DFT results

1. gas-phase reaction Mo(C6H6)2 → Mo(C6H6) + C6H6: a collision-limit estimate on PBE0-D3(BJ) (remark: not checked against measurements) log10 of an upper bound on the high-pressure rate constant in s⁻¹ (200 °C) -18.2, log10 of an upper bound on the high-pressure rate constant in s⁻¹ (300 °C) -11.7, log10 of an upper bound on the high-pressure rate constant in s⁻¹ (400 °C) -7.1
2. InGaZnO₄ (#10), Ga on the In site, ordered cation distribution, stable (not metastable) configuration for each charge state: DD-r2SCAN (remark: not checked against measurements) relaxation volume (charge 0) -7.0 Å³, slope of the formation energy with tensile biaxial strain in the (001) plane (charge 0) 176 meV/%, slope of the formation energy with tensile strain under uniaxial stress along [100] (charge 0) 52 meV/%
3. chlorine-passivated Ge(100)-2×1 surface with a single Cl on every dimer atom, surface Ge atom (bonded to 4 Ge; 3.3 Å below the surface's top heavy atom; one of 8 alike): HSE06 ΔSCF on r2SCAN+rVV10 geometries (remark: a 3p hole stands in for the 3d one) core-level Ge 3d5/2 binding energy (from the vacuum level, calibrated to one measured line) 35.30 eV, core-level Ge 3d5/2 binding-energy shift (relative to the substrate's own line) -0.07 eV
4. gas-phase dissociative electron attachment e⁻ + ZrCl(NMe2)2 → Zr(NMe2)2⁻ + Cl: ωB97M-V//ωB97X-D3(BJ) (remark: not checked against measurements) thermochemical threshold energy at 0 K 5.10 eV
5. the aqueous cleavage of the Ti-O bond of Ti(OH)3-OTi(OH)3 (a cluster model of TiO2) by HO2⁻ (keeping its O-O bond), 3 further explicit waters, etchant at 1 mol/L, a path on which the metal first binds the new group: LC-ωPBE-D3(BJ)/SMD//B3LYP-D4 (remark: this method missed its lab check; includes the metal's uptake of water; the metal may hold too few waters; forms with a further bridge, which can be much lower, were left out) Gibbs energy of the reactant complex relative to the separated reactants (25 °C) -42.2 kJ/mol, Gibbs energy of the first transition state relative to the separated reactants (Ti-O forms, 25 °C) -22.5 kJ/mol, Gibbs energy of the first intermediate relative to the separated reactants (with the bond whole and a new group other than water on the metal, 25 °C) -27.0 kJ/mol, Gibbs energy of the second transition state relative to the separated reactants (H transfer, 25 °C) -20.5 kJ/mol, Gibbs energy of the second intermediate relative to the separated reactants (with the bond whole and a new group other than water on the metal, 25 °C) -45.2 kJ/mol, Gibbs energy of the third transition state relative to the separated reactants (Ti-O forms and 2 H transfers, 25 °C) -45.4 kJ/mol
6. CH₂NH/Co(0001): detailed balance with unit sticking on RPBE//rev-vdW-DF2 (remark: the same calculation in rev-vdW-DF2 missed its lab check on binding energies) log10 of the desorption rate constant in s⁻¹ (200 °C) 12.0, log10 of the desorption rate constant in s⁻¹ (300 °C) 12.9, log10 of the desorption rate constant in s⁻¹ (400 °C) 13.6
7. tetragonal (P42/nmc) ZrO2 with La on 6.25% of the cation sites and compensating vacancies on 1.56% of the O sites, clamped to the polar phase's (001) plane at -3% biaxial strain, in its own lowest orientation, one quasi-random Zr30La2O63 cell: r2SCAN (remark: not checked against measurements) mean optical permittivity 5.00
8. tetragonal P42/nmc phase of HfO₂ with Mo substituting on 6.25% of the cation sublattice, charge-balanced by vacancies on 3.12% of the cation sites, relaxed lattice parameters and positions (zero stress), one Hf₂₉Mo₂O₆₄ SQS, no configurational averaging: HSE06 (remark: not checked against measurements; the tetragonal cell is distorted, and is tetragonal only on average) mean optical permittivity 4.48
9. aniline adsorbed on bare β-Si3N4(0001), coverage 0.67 per nm², intact: r2SCAN+rVV10 (remark: the surface is metastable, as it has a lower form) deformation energy of the surface 2.10 eV, deformation energy of the adsorbate 5.16 eV, interaction energy of the deformed adsorbate and surface -11.42 eV, nonlocal dispersion term of the adsorption energy -0.59 eV
10. gas-phase dissociative ionization e⁻ + NiCpH → NiH + Cp⁺ + 2 e⁻: ωB97M-V//ωB97X-D3(BJ) (remark: not checked against measurements; unsure, as CCSD(T) disagrees) thermochemical threshold energy at 0 K 11.03 eV
11. the gas-phase dissociative electron attachment e⁻ + IrCp(CO)(N2) → Ir(CO)(N2)⁻ + Cp: PBE0-D3(BJ)//ωB97X-D3(BJ) (remark: not checked against measurements) thermochemical threshold energy at 0 K 1.92 eV
12. In in place of one Cu atom 3.6 Å below the Cu(100) surface: rev-vdW-DF2 height of In above the clean surface's top atoms -3.47 Å, displacement of In from the lattice site 0.09 Å, distance from In to the nearest Cu 2.61 Å, Bader charge of In 0.37 e, largest displacement of a host atom 0.19 Å
13. an isolated pair of neutral Cd and Sn atoms, lowest electronic state found: scalar-relativistic r2SCAN energy of the next electron configuration found above the lowest (2.2 Å apart) 0.99 eV, energy of the next electron configuration found above the lowest (2.6 Å apart) 0.85 eV
14. the product complex of the gas-phase ligand exchange PtF6 + AlH(CH3)2 → PtHF5 + Al(CH3)2F, triplet: ωB97X-D3(BJ) Al-F distance (bond that the reaction forms) 1.65 Å, Al-F Mayer bond order (bond that the reaction forms) 1.12
15. gaseous Ni(guan)2, guan: N,N'-diisopropyl-2-dimethylamidoguanidinato: ωB97M-V//PBE0-D3(BJ) (remark: a ground state's spin is unsure) ground-state spin multiplicity 1
16. methylated amorphous SiO2 (a model of SiOCH), with 2.8 Si-CH3 and 1.4 OH per nm², reaction O-[C4H12NSi]* + HfCl4 → O-HfCl3* + [C4H12NSi]Cl at a full inhibitor layer of bis(dimethylamino)dimethylsilane (bound by SiMe2(NMe2)2 + H* → SiC4H12N* + C2H7N; 0.7 per nm²), 1.45 nm² cell: r2SCAN+rVV10 (remark: not checked against measurements; one patch of a glass that a learned potential made; the slab may have a lower form) transition-state energy (relative to the separated reactants) 1.33 eV, activation barrier (from the adsorbed state) 1.81 eV, reaction energy (from the separated reactants to the adsorbed products) -0.61 eV, reaction energy (from the separated reactants to the separated products) 0.16 eV